r²SCAN run on Sr2PtO4 [Cmmm] finished: calculated band gap = 1.16 eV
GGA-PBEsol run on MoSi2-type Ti2Zn finished: volume = 15.7 Å³ per atom
PET-MAD-S 1.6 (machine-learned potential) run on HfTiAg2 [P4mm] finished: elastic constant C44 = 82.78 GPa, Poisson's ratio (Hill average) = 0.329, longitudinal speed of sound in a polycrystal = 4.335 km/s, transverse speed of sound in a polycrystal = 2.189 km/s, elastic Debye temperature = 277.9 K
HSE run on Sc3Pb [P6_3/mmc] finished: formation energy = -0.32 eV per atom
PET-OMAD-S (machine-learned potential) run on Tl2NaRhF6 [Fm-3m] finished: longitudinal speed of sound in a polycrystal = 3.172 km/s, transverse speed of sound in a polycrystal = 1.599 km/s, elastic Debye temperature = 215.2 K
r²SCAN run on K2Li2PtO4 [C2/m] finished: calculated smallest direct gap = 1.809 eV
r2SCAN+rVV10 run on ZrNi2Si2 [I4/mmm], -1.5% biaxial strain in the (110) plane finished: calculated band gap = 0.00 eV
LDA run on gamma-MoC [P-6m2], +2% biaxial strain in the (0001) plane (remark: without LO-TO splitting) finished: highest zone-center phonon frequency = 600 cm⁻¹
GGA-PBEsol run on ordered AlP0.8As0.2 [I-4m2] finished: elastic constant C13 = 63.84 GPa, elastic constant C33 = 123.2 GPa, elastic constant C44 = 57.71 GPa, Poisson's ratio (Hill average) = 0.275, Vickers hardness (empirical estimate) = 6.711 GPa, longitudinal speed of sound in a polycrystal = 7.353 km/s
HISS+SOC run on CdZn3Se3Te [Pmm2] finished: mean electron effective mass = 0.14 electron masses
HSE run on TiPdCuIn [F-43m] finished: bulk modulus = 143 GPa
r²SCAN run on RbK3Zn2As2H2 [Pm], -3.6% uniaxial strain along [001] finished: lattice constant a = 7.025 Å, lattice constant b = 4.191 Å, lattice constant c = 9.278 Å, density = 3.118 g/cm³, mean distance to the nearest neighbour = 2.335 Å, shortest distance from As to its first shell of neighbours = 2.416 Å